Relaxed structures from a DFT study of S on Si's site at the Lomer edge dislocation in Si (Fd-3m)

They can include metastable forms and reference structures, such as a clean host or a free molecule. Learned potentials proposed many of the starting structures, and made any amorphous part.

The defect in the dipole's cell (SSi559, charge +2), relaxed in r2SCAN:
560
Lattice="19.118 -19.3038 -1.9265 19.1181 19.3038 1.9234 0 0 15.3992" pbc="T T T"
Si 19.191 -17.25 -0.002
Si 21.211 -15.865 -0.002
Si 17.381 -15.84 -0.002
Si 15.894 -11.678 -0.001
Si 19.629 -11.738 -0.002
Si 23.469 -11.732 -0.003
Si 12.122 -11.55 -0.001
Si 25.45 -10.368 -0.003
Si 10.197 -10.278 -0.001
Si 14.051 -10.292 -0.001
Si 17.785 -10.317 -0.001
Si 21.553 -10.343 -0.003
Si 8.273 -6.465 -0.001
Si 12.115 -6.467 -0.001
Si 15.823 -6.31 -0.001
Si 19.528 -6.195 -0.002
Si 23.396 -6.165 -0.003
Si 27.352 -6.037 -0.003
Si 31.279 -6.038 -0.003
Si 10.194 -5.233 -0.001
Si 6.49 -5.017 -0.001
Si 13.899 -5.019 -0.001
Si 17.577 -4.816 -0.002
Si 21.394 -4.807 -0.003
Si 25.292 -4.74 -0.003
Si 33.339 -4.743 -0.003
Si 29.314 -4.577 -0.006
Si 9.003 -1.241 -0.001
Si 11.385 -1.242 0
Si 5.411 -0.763 0
Si 14.976 -0.764 -0.001
Si 1.54 -0.709 0
Si 18.845 -0.711 0
Si 22.711 -0.675 0
Si 35.904 -0.671 -0.003
Si 31.966 -0.562 0
Si 26.633 -0.536 0.027
Si 18.848 -18.592 1.924
Si 17.579 -14.487 1.923
Si 21.394 -14.496 1.923
Si 19.532 -13.106 1.923
Si 23.396 -13.134 1.922
Si 15.828 -12.991 1.923
Si 10.194 -9.002 1.925
Si 14.047 -9.009 1.923
Si 17.782 -8.983 1.924
Si 21.552 -8.953 1.923
Si 25.449 -8.934 1.922
Si 29.314 -8.928 1.922
Si 8.262 -7.739 1.924
Si 12.128 -7.741 1.924
Si 15.893 -7.623 1.924
Si 19.628 -7.561 1.923
Si 23.472 -7.567 1.922
Si 27.377 -7.485 1.922
Si 10.194 -3.989 1.924
Si 6.584 -3.717 1.924
Si 13.804 -3.72 1.924
Si 17.385 -3.461 1.923
Si 21.209 -3.44 1.923
Si 25.155 -3.347 1.922
Si 33.471 -3.348 1.923
Si 29.321 -3.122 1.922
Si 8.506 -2.473 1.923
Si 11.883 -2.475 1.924
Si 4.986 -2.095 1.925
Si 15.401 -2.096 1.923
Si 19.195 -2.055 1.923
Si 23.051 -2.025 1.923
Si 35.571 -2.023 1.922
Si 27.063 -1.912 1.922
Si 31.566 -1.908 1.922
Si 7.939 1.897 1.924
Si 12.453 1.896 1.924
Si 3.935 2.023 1.924
Si 16.463 2.022 1.923
Si 20.335 2.053 1.923
Si 24.132 2.077 1.923
Si 34.509 2.093 1.922
S 27.637 2.498 1.922
Si 30.994 2.467 1.923
Si 10.195 3.113 1.924
Si 6.042 3.345 1.924
Si 14.351 3.344 1.924
Si 18.308 3.439 1.923
Si 22.143 3.479 1.924
Si 32.92 3.732 1.922
Si 25.677 3.753 1.922
Si 29.323 3.994 1.923
Si 8.258 7.484 1.924
Si 12.132 7.483 1.924
Si 16.038 7.57 1.924
Si 19.879 7.565 1.923
Si 23.614 7.632 1.922
Si 27.379 7.77 1.922
Si 10.195 8.926 1.924
Si 14.057 8.935 1.924
Si 17.953 8.958 1.924
Si 21.72 8.989 1.923
Si 25.451 9.025 1.922
Si 23.681 13 1.923
Si 16.114 13.136 1.924
Si 19.979 13.109 1.923
Si 18.114 14.497 1.923
Si 21.928 14.491 1.923
Si 19.202 -17.25 3.849
Si 21.218 -15.865 3.848
Si 17.395 -15.841 3.849
Si 15.892 -11.681 3.849
Si 19.628 -11.739 3.848
Si 23.469 -11.732 3.847
Si 12.113 -11.571 3.838
Si 25.45 -10.369 3.847
Si 10.197 -10.284 3.848
Si 14.041 -10.305 3.839
Si 17.783 -10.319 3.848
Si 21.552 -10.344 3.847
Si 8.273 -6.466 3.85
Si 12.115 -6.468 3.849
Si 15.824 -6.31 3.848
Si 19.528 -6.195 3.848
Si 23.396 -6.165 3.848
Si 27.352 -6.038 3.847
Si 31.279 -6.038 3.847
Si 10.194 -5.234 3.849
Si 6.49 -5.018 3.849
Si 13.899 -5.02 3.849
Si 17.577 -4.816 3.848
Si 21.394 -4.808 3.848
Si 25.291 -4.741 3.848
Si 33.339 -4.743 3.848
Si 9.003 -1.241 3.849
Si 11.385 -1.242 3.849
Si 5.411 -0.763 3.849
Si 14.976 -0.764 3.848
Si 1.54 -0.709 3.849
Si 18.845 -0.712 3.847
Si 22.711 -0.675 3.846
Si 35.905 -0.672 3.847
Si 31.966 -0.562 3.844
Si 26.633 -0.537 3.818
Si 7.545 0.548 3.849
Si 12.842 0.547 3.849
Si 3.603 0.67 3.85
Si 16.784 0.669 3.849
Si 10.194 4.573 3.849
Si 6.169 4.742 3.849
Si 14.22 4.74 3.849
Si 18.114 4.807 3.848
Si 8.232 6.036 3.849
Si 12.156 6.035 3.849
Si 16.11 6.168 3.848
Si 19.973 6.2 3.849
Si 23.678 6.307 3.835
Si 27.386 6.504 3.849
Si 31.223 6.454 3.826
Si 17.957 10.348 3.849
Si 21.725 10.323 3.848
Si 25.456 10.304 3.849
Si 14.059 10.369 3.849
Si 16.038 11.734 3.849
Si 19.878 11.743 3.848
Si 23.611 11.688 3.848
Si 12.132 11.819 3.849
Si 22.119 15.846 3.848
Si 18.296 15.866 3.849
Si 20.309 17.252 3.848
Si 29.314 -4.577 3.85
Si 20.655 0.71 3.85
Si 24.514 0.766 3.861
Si 34.096 0.765 3.851
Si 28.143 1.217 3.903
Si 30.523 1.25 3.857
Si 21.926 4.818 3.854
Si 25.63 5.032 3.87
Si 33.017 5.023 3.852
Si 29.277 5.232 3.865
Si 18.854 -18.592 5.774
Si 17.584 -14.484 5.774
Si 21.397 -14.495 5.773
Si 19.535 -13.104 5.773
Si 23.398 -13.134 5.772
Si 15.831 -12.992 5.774
Si 10.196 -9.006 5.775
Si 14.043 -9.016 5.767
Si 17.781 -8.984 5.773
Si 21.551 -8.953 5.772
Si 25.449 -8.934 5.772
Si 29.313 -8.927 5.772
Si 8.263 -7.743 5.773
Si 12.127 -7.743 5.773
Si 15.889 -7.628 5.77
Si 19.627 -7.562 5.773
Si 23.471 -7.567 5.772
Si 27.377 -7.484 5.773
Si 10.194 -3.989 5.774
Si 6.584 -3.718 5.774
Si 13.805 -3.72 5.773
Si 17.386 -3.461 5.773
Si 21.213 -3.436 5.771
Si 25.17 -3.327 5.76
Si 33.47 -3.344 5.771
Si 29.322 -3.11 5.771
Si 8.506 -2.474 5.774
Si 11.883 -2.475 5.774
Si 4.987 -2.095 5.774
Si 15.402 -2.096 5.773
Si 19.196 -2.054 5.774
Si 23.056 -2.019 5.774
Si 35.573 -2.022 5.774
Si 27.077 -1.874 5.77
Si 31.571 -1.899 5.777
Si 7.939 1.897 5.774
Si 12.447 1.896 5.774
Si 3.94 2.022 5.774
Si 16.447 2.021 5.774
Si 20.3 2.052 5.775
Si 24.086 2.097 5.784
Si 34.528 2.097 5.775
Si 27.615 2.51 5.788
Si 31.007 2.483 5.788
Si 10.193 3.112 5.774
Si 6.045 3.345 5.774
Si 14.342 3.343 5.774
Si 18.286 3.438 5.774
Si 22.104 3.462 5.778
Si 25.677 3.721 5.787
Si 32.934 3.722 5.775
Si 29.323 3.997 5.792
Si 8.258 7.484 5.774
Si 12.132 7.483 5.774
Si 16.038 7.57 5.773
Si 19.88 7.565 5.774
Si 23.622 7.619 5.77
Si 27.38 7.764 5.784
Si 10.195 8.926 5.774
Si 14.057 8.934 5.773
Si 17.954 8.958 5.774
Si 21.727 8.981 5.767
Si 25.453 9.019 5.773
Si 23.681 12.999 5.773
Si 16.115 13.135 5.774
Si 19.979 13.109 5.773
Si 18.113 14.497 5.774
Si 21.928 14.491 5.773
Si 19.204 -17.249 7.698
Si 21.22 -15.865 7.698
Si 17.397 -15.841 7.698
Si 15.895 -11.679 7.699
Si 19.631 -11.737 7.699
Si 23.47 -11.731 7.698
Si 12.128 -11.549 7.698
Si 25.45 -10.367 7.698
Si 10.196 -10.288 7.699
Si 14.053 -10.291 7.699
Si 17.785 -10.318 7.699
Si 21.555 -10.341 7.699
Si 8.274 -6.469 7.698
Si 12.116 -6.469 7.698
Si 15.82 -6.317 7.698
Si 19.529 -6.194 7.697
Si 23.401 -6.157 7.692
Si 27.353 -6.033 7.696
Si 31.278 -6.035 7.696
Si 10.195 -5.236 7.698
Si 6.491 -5.02 7.698
Si 13.899 -5.021 7.698
Si 17.574 -4.82 7.697
Si 21.395 -4.805 7.697
Si 25.298 -4.728 7.692
Si 33.339 -4.741 7.698
Si 29.314 -4.572 7.698
Si 9.004 -1.242 7.698
Si 11.385 -1.243 7.699
Si 5.413 -0.763 7.699
Si 14.974 -0.765 7.698
Si 1.544 -0.709 7.699
Si 18.843 -0.711 7.698
Si 22.715 -0.669 7.699
Si 35.911 -0.669 7.697
Si 26.658 -0.541 7.7
Si 31.974 -0.549 7.699
Si 7.546 0.548 7.699
Si 12.841 0.547 7.699
Si 3.606 0.67 7.699
Si 16.781 0.669 7.698
Si 20.652 0.71 7.699
Si 24.522 0.763 7.703
Si 34.105 0.765 7.699
Si 28.132 1.229 7.697
Si 30.511 1.236 7.704
Si 10.194 4.573 7.699
Si 6.17 4.742 7.699
Si 14.217 4.74 7.699
Si 18.108 4.808 7.699
Si 21.922 4.82 7.701
Si 25.605 5.033 7.707
Si 33.02 5.025 7.7
Si 29.314 5.253 7.709
Si 8.232 6.037 7.699
Si 12.155 6.036 7.699
Si 16.107 6.169 7.699
Si 19.97 6.198 7.699
Si 23.674 6.313 7.699
Si 27.389 6.478 7.7
Si 31.24 6.475 7.698
Si 17.957 10.348 7.698
Si 21.728 10.319 7.694
Si 25.456 10.301 7.699
Si 14.059 10.369 7.698
Si 16.038 11.734 7.699
Si 19.881 11.74 7.696
Si 23.612 11.686 7.697
Si 12.131 11.819 7.699
Si 22.12 15.846 7.698
Si 18.297 15.866 7.699
Si 20.31 17.252 7.698
Si 18.854 -18.592 9.622
Si 17.584 -14.485 9.622
Si 21.397 -14.495 9.623
Si 19.535 -13.105 9.623
Si 23.398 -13.134 9.622
Si 15.831 -12.992 9.623
Si 10.196 -9.006 9.622
Si 14.044 -9.015 9.63
Si 17.783 -8.982 9.624
Si 21.555 -8.947 9.623
Si 25.45 -8.931 9.622
Si 29.313 -8.925 9.622
Si 8.263 -7.743 9.624
Si 12.128 -7.743 9.624
Si 15.89 -7.627 9.627
Si 19.628 -7.559 9.623
Si 23.477 -7.558 9.622
Si 27.377 -7.48 9.622
Si 10.194 -3.99 9.623
Si 6.584 -3.719 9.623
Si 13.805 -3.721 9.623
Si 17.385 -3.462 9.622
Si 21.212 -3.437 9.622
Si 25.163 -3.338 9.622
Si 33.469 -3.344 9.622
Si 29.318 -3.11 9.622
Si 8.506 -2.474 9.623
Si 11.883 -2.476 9.623
Si 4.988 -2.096 9.624
Si 15.401 -2.097 9.623
Si 19.194 -2.055 9.622
Si 23.054 -2.023 9.622
Si 35.574 -2.022 9.621
Si 27.063 -1.898 9.622
Si 31.572 -1.899 9.622
Si 7.94 1.897 9.623
Si 12.447 1.896 9.623
Si 3.941 2.022 9.624
Si 16.446 2.021 9.623
Si 20.301 2.054 9.622
Si 24.095 2.101 9.623
Si 34.531 2.099 9.621
Si 27.625 2.486 9.621
Si 31.008 2.481 9.623
Si 10.193 3.112 9.623
Si 6.045 3.345 9.623
Si 14.341 3.344 9.624
Si 18.285 3.438 9.623
Si 22.109 3.461 9.623
Si 25.696 3.718 9.622
Si 32.932 3.72 9.622
Si 29.318 3.991 9.622
Si 8.258 7.484 9.624
Si 12.131 7.484 9.624
Si 16.036 7.571 9.624
Si 19.877 7.566 9.623
Si 23.611 7.629 9.622
Si 27.379 7.757 9.622
Si 10.194 8.928 9.624
Si 14.056 8.935 9.624
Si 17.952 8.959 9.624
Si 21.72 8.988 9.623
Si 25.453 9.015 9.622
Si 23.681 12.998 9.622
Si 16.114 13.137 9.623
Si 19.981 13.106 9.623
Si 18.115 14.495 9.623
Si 21.928 14.49 9.623
Si 19.202 -17.25 11.548
Si 21.218 -15.865 11.547
Si 17.395 -15.841 11.547
Si 15.893 -11.68 11.548
Si 19.629 -11.737 11.547
Si 23.469 -11.731 11.547
Si 25.45 -10.367 11.547
Si 10.197 -10.284 11.549
Si 17.783 -10.318 11.548
Si 21.554 -10.342 11.546
Si 8.274 -6.466 11.547
Si 12.115 -6.467 11.548
Si 15.825 -6.309 11.549
Si 19.53 -6.193 11.548
Si 27.353 -6.033 11.548
Si 31.277 -6.034 11.548
Si 10.195 -5.234 11.548
Si 6.49 -5.018 11.548
Si 13.899 -5.02 11.549
Si 17.578 -4.815 11.548
Si 21.395 -4.805 11.548
Si 33.338 -4.74 11.547
Si 29.314 -4.571 11.546
Si 9.004 -1.242 11.548
Si 11.385 -1.243 11.548
Si 5.413 -0.763 11.549
Si 14.974 -0.764 11.548
Si 1.544 -0.709 11.549
Si 18.843 -0.712 11.547
Si 22.715 -0.669 11.546
Si 35.912 -0.669 11.546
Si 26.658 -0.542 11.544
Si 31.974 -0.548 11.545
Si 7.547 0.548 11.548
Si 12.841 0.547 11.548
Si 3.606 0.67 11.549
Si 16.781 0.669 11.547
Si 20.651 0.709 11.545
Si 24.523 0.762 11.542
Si 34.105 0.764 11.544
Si 28.132 1.23 11.545
Si 30.511 1.237 11.541
Si 10.194 4.573 11.549
Si 6.171 4.742 11.549
Si 14.217 4.741 11.549
Si 18.108 4.808 11.548
Si 21.922 4.82 11.545
Si 25.605 5.032 11.538
Si 33.021 5.025 11.544
Si 29.314 5.252 11.535
Si 8.232 6.037 11.549
Si 12.155 6.036 11.549
Si 16.107 6.169 11.548
Si 19.97 6.199 11.547
Si 23.674 6.312 11.545
Si 27.389 6.478 11.544
Si 31.24 6.475 11.545
Si 17.956 10.349 11.549
Si 25.456 10.301 11.546
Si 14.059 10.371 11.549
Si 16.037 11.736 11.549
Si 23.612 11.686 11.547
Si 12.131 11.822 11.549
Si 22.12 15.846 11.547
Si 18.297 15.866 11.548
Si 20.311 17.252 11.547
Si 12.113 -11.57 11.558
Si 14.042 -10.304 11.557
Si 23.401 -6.157 11.552
Si 25.298 -4.728 11.552
Si 21.727 10.319 11.55
Si 19.88 11.741 11.55
Si 18.848 -18.592 13.472
Si 17.579 -14.486 13.472
Si 21.395 -14.496 13.472
Si 19.532 -13.105 13.472
Si 23.396 -13.134 13.472
Si 15.829 -12.991 13.474
Si 10.194 -9.002 13.471
Si 14.047 -9.009 13.473
Si 17.782 -8.982 13.473
Si 21.552 -8.952 13.472
Si 25.45 -8.933 13.472
Si 29.314 -8.927 13.472
Si 8.262 -7.739 13.473
Si 12.128 -7.741 13.473
Si 15.893 -7.623 13.473
Si 19.628 -7.561 13.472
Si 23.472 -7.566 13.471
Si 27.377 -7.483 13.471
Si 10.194 -3.988 13.473
Si 6.584 -3.717 13.473
Si 13.805 -3.719 13.473
Si 17.387 -3.459 13.473
Si 21.214 -3.436 13.473
Si 25.17 -3.326 13.484
Si 33.47 -3.344 13.473
Si 29.322 -3.11 13.473
Si 8.506 -2.473 13.473
Si 11.883 -2.474 13.474
Si 4.987 -2.095 13.474
Si 15.402 -2.095 13.473
Si 19.197 -2.052 13.473
Si 23.056 -2.019 13.471
Si 35.573 -2.022 13.47
Si 27.077 -1.873 13.474
Si 31.571 -1.899 13.467
Si 7.939 1.897 13.473
Si 12.447 1.896 13.473
Si 3.94 2.022 13.474
Si 16.447 2.021 13.472
Si 20.3 2.052 13.47
Si 24.086 2.097 13.462
Si 34.528 2.097 13.468
Si 27.615 2.509 13.455
Si 31.007 2.483 13.458
Si 10.193 3.112 13.473
Si 6.045 3.345 13.473
Si 14.342 3.343 13.473
Si 18.286 3.438 13.472
Si 22.104 3.462 13.468
Si 25.678 3.721 13.457
Si 32.934 3.722 13.469
Si 29.322 3.996 13.452
Si 8.258 7.484 13.473
Si 12.131 7.483 13.473
Si 16.038 7.57 13.474
Si 19.879 7.565 13.472
Si 23.622 7.62 13.474
Si 27.38 7.764 13.46
Si 10.194 8.927 13.473
Si 14.057 8.935 13.473
Si 17.954 8.958 13.474
Si 21.727 8.981 13.477
Si 25.453 9.019 13.472
Si 23.681 12.999 13.471
Si 16.114 13.137 13.474
Si 19.978 13.11 13.473
Si 18.113 14.498 13.473
Si 21.928 14.491 13.473
Si 28.143 1.218 15.341
Si 7.545 0.548 15.398
Si 12.842 0.547 15.398
Si 3.603 0.67 15.399
Si 16.784 0.669 15.397
Si 20.655 0.711 15.395
Si 24.514 0.766 15.384
Si 34.096 0.766 15.392
Si 30.523 1.25 15.389
Si 10.194 4.573 15.398
Si 6.17 4.742 15.398
Si 14.22 4.74 15.398
Si 18.113 4.807 15.398
Si 21.926 4.818 15.392
Si 25.629 5.032 15.373
Si 33.017 5.023 15.392
Si 29.278 5.232 15.379
Si 8.232 6.037 15.398
Si 12.156 6.036 15.398
Si 16.11 6.168 15.399
Si 19.973 6.2 15.397
Si 23.677 6.308 15.409
Si 27.387 6.503 15.395
Si 31.224 6.455 15.416
Si 17.957 10.349 15.398
Si 21.726 10.323 15.396
Si 25.456 10.305 15.395
Si 14.059 10.369 15.398
Si 16.037 11.735 15.398
Si 19.878 11.743 15.397
Si 23.611 11.689 15.397
Si 12.131 11.82 15.398
Si 22.119 15.846 15.398
Si 18.296 15.867 15.398
Si 20.31 17.253 15.397
